{"formula": "freestanding Hf0.5Zr0.5O2 membrane with (001) faces and 6 cation layers, derived from the monoclinic P21/c polymorph", "case": "Hf–Zr plane-alternated film, 2×1 periodicity, bare, 1 Ca_Hf and 1 V_O per cell of area 53 Å², dopants in the middle layers", "xc": "PBEsol on r2SCAN+rVV10 geometries", "remark": "not checked against measurements", "Ca incorporation energy per Ca (rock-salt CaO in, monoclinic HfO2 out) [eV per Ca]": 1.033}
{"formula": "freestanding ZrO2 membrane with (-111) faces and 6 cation layers, derived from the monoclinic P21/c polymorph", "case": "adsorbate-free, 1 Ca substituted for Zr and 1 O removed per 44 Å² cell, Ca one cation layer below the outermost", "xc": "PBEsol on r2SCAN+rVV10 geometries", "remark": "not checked against measurements; includes a move of the O vacancy to the surface", "Ca incorporation energy per Ca (rock-salt CaO in, monoclinic ZrO2 out) [eV per Ca]": 0.417, "change in vacuum-level offset upon doping (face nearer the dopants minus far face) [eV]": -0.63}